First-principles data

With MS-B86bl, we obtain for HfPd2Al (P63/mmc) (remark: doubtful: it includes the strain energy of another functional's geometry) a formation energy of -0.90 eV per atom.
With GGA-PBEsol, we obtain for Ni₄W₃ (I4/mmm, tetragonal) a formation energy of 0.03 eV per atom.
Calculations on Sb₂SeTe₂ (R3m, rhombohedral) with r2SCAN+rVV10 yield a formation energy of -0.18 eV per atom.
Calculations on Ni₂WMoTi₄ (P4/mmm, tetragonal) with r2SCAN+rVV10 yield a formation energy of -0.22 eV per atom.
With OFR2, we obtain for PdFe₃Co₄ (P-6m2, hexagonal) a formation energy of 0.11 eV per atom.
Calculations on HfC₁₂ (Fm-3m, cubic) with PET-OMAD-S (machine-learned potential) yield a formation energy of 2.09 eV per atom.
With rev-vdW-DF2, we obtain for WVSe₂Te₂ (P-6m2, hexagonal) a formation energy of -0.39 eV per atom.
Calculations on Zn₃Li₂Ce (P6/mmm, hexagonal) with r²SCAN yield a formation energy of -0.14 eV per atom.
Calculations on Zn₂AuBaSi (I4mm, tetragonal) with r²SCAN yield a formation energy of -0.45 eV per atom.
Calculations on ZnPt₄Nb₂Mg (R-3m, rhombohedral) with r²SCAN yield a formation energy of -0.58 eV per atom.
Calculations on In₂Si₂S₅O (Cm, monoclinic) with SevenNet-l3i5 (machine-learned potential) yield a formation energy of -0.72 eV per atom.
Calculations on Bi₃Al₃Pd (I4mm, tetragonal) with PET-MAD-S 1.6 (machine-learned potential) yield a formation energy of -0.04 eV per atom.